crystal  symmetry  method  remark  result
TaC (100) grown on Rb₂O (100)  -  r2SCAN+rVV10  this method failed a lab check: work of separation  work of separation 0.415 J/m²
Si0.3125Ge0.6875/Si0.75Ge0.25 on Si(110)  -  HSE06 + SOC  -  electron barrier from the first layer into the second -0.0522 eV; hole barrier from the first layer into the second 0.467 eV; theoretical first layer's gap 0.492 eV; theoretical second layer's gap 0.907 eV
I-42m Ag2BaGeS4(100) on I-42d CuInSe2(101)  -  r2SCAN+rVV10 with HSE06 band edges  -  valence offset (film less substrate) 0.0245 eV; conduction offset (film less substrate) 0.909 eV
Fm-3m SrO(100) on P42/nmc ZrO2(100), fit 3  -  r2SCAN+rVV10  -  work of separation 1.91 J/m²; shortest distance across 2.22 Å; interface dipole -2.42 eV
monolayer GaTe on HfN(100)  -  r2SCAN+rVV10 with HSE06 band edges  this method failed a lab check: a barrier's change between two contacts, against spectra  electron barrier 0.387 eV; hole barrier 1.74 eV
Na (111) grown on Cu₃Ge (100), fit 4  -  r2SCAN+rVV10  -  work of separation 1.17 J/m²; shortest distance across 2.65 Å; contact potential -2.26 eV
TiN (100) grown on AlTi₄N₃ (0001)  -  r2SCAN+rVV10  -  work of separation 3.10 J/m²; shortest distance across 2.11 Å; contact potential -1.99 eV
CdBr₂/WSeTe bilayer  -  r2SCAN+rVV10 with HSE06 band edges  -  electron barrier from the lower sheet into the upper -0.392 eV
AuBr (001) on top of WSe₂ (0001)  -  r2SCAN+rVV10 with HSE06 band edges  -  valence offset (film less substrate) -0.741 eV; conduction offset (film less substrate) 0.347 eV
Fm-3m CaF2(110) on Pn-3m Ag2O(110)  -  r2SCAN+rVV10  -  work of separation 0.999 J/m²; shortest distance across 2.33 Å; interface dipole -0.222 eV
Ba₂ZnN₂ (110) on top of rhombohedral Al₂O₃ (011̄2)  -  r2SCAN+rVV10 with HSE06 band edges  -  valence offset (film less substrate) 2.98 eV; conduction offset (film less substrate) -4.03 eV
CaTiO₃ (010) grown on As₂Te₃ (001)  -  r2SCAN+rVV10  -  work of separation 0.467 J/m²; shortest distance across 1.78 Å; interface dipole -1.84 eV
Nb (111) on a RbO (011) substrate  -  r2SCAN+rVV10 with HSE06 band edges  this method failed a lab check: a barrier's change between two metals on one substrate  electron barrier 2.64 eV; hole barrier 0.861 eV
KErS₂ (101̄4) on top of Ge (110)  -  r2SCAN+rVV10 with HSE06 band edges  4f levels left out  valence offset (film less substrate) -2.16 eV; conduction offset (film less substrate) 0.367 eV
Ru (101̄0) grown on AlN (101̄0), fit 2  -  r2SCAN+rVV10  -  shortest distance across 2.02 Å; interface dipole 0.587 eV
PdGa (110) grown on cubic PbTiO₃ (110)  -  r2SCAN+rVV10  -  shortest distance across 1.89 Å; interface dipole 1.10 eV
TiN (100) grown on rhombohedral InSe (0001), fit 2  -  r2SCAN+rVV10  this method failed a lab check: work of separation  work of separation 0.514 J/m²
CaFI/SiH bilayer  -  HSE06 with r2SCAN's spin-orbit shift  -  theoretical lower sheet's gap 2.91 eV; theoretical upper sheet's gap 5.25 eV
TaMoN (001) grown on TbNiSb (110), fit 3  -  r2SCAN+rVV10  -  shortest distance across 1.90 Å; interface dipole -0.804 eV
Ti (0001)/1L-MoSSe (S side down)  -  r2SCAN+rVV10 with HSE06 band edges  the sheet didn't stay whole; this method failed a lab check: a barrier's change between two contacts, against spectra  electron barrier 0.757 eV; hole barrier 1.19 eV
Cr₅B₃ (112) grown on Bi₂GeTe₄ (0001)  -  r2SCAN+rVV10  -  shortest distance across 2.52 Å; interface dipole 0.234 eV
GaAs (110) grown on Al₅C₃N (0001)  -  r2SCAN+rVV10  -  work of separation 0.417 J/m²; shortest distance across 2.21 Å; interface dipole 0.601 eV
interface between CoSi₂ and SiGe (001)  -  r2SCAN  -  interface energy 1.30 J/m²
Hf-Sn compound Hf₂Sn  P6₃/mmc, hexagonal  r2SCAN  -  shear modulus 60 GPa; Young's modulus 155 GPa